Compound  Symmetry  Case  Theory  Remark  Result
ZrSi  Cmcm, #63  complex formed by a zirconium vacancy and an interstitial oxygen atom  r2SCAN meta-GGA  not checked against measurements  formation energy above that of the most favorable O site, at the Zr-rich extreme where the formation energy of a native defect falls to zero 6.42 eV; formation energy above that of the most favorable O site, at the Si-rich extreme where the formation energy of a native defect falls to zero 0.36 eV; defect formation energy relative to the lowest-energy O site, with chemical potentials halfway between their extremes 2.53 eV
Al₃Sc  Pm-3m, #221  complex formed by a scandium vacancy and an interstitial oxygen atom  RPBE  not checked against measurements  formation energy above that of the most favorable O site, at the Al-rich extreme where the formation energy of a native defect falls to zero 0.00 eV; formation energy above that of the most favorable O site, at the Sc-rich extreme where the formation energy of a native defect falls to zero 2.00 eV; defect formation energy relative to the lowest-energy O site, with chemical potentials halfway between their extremes 0.89 eV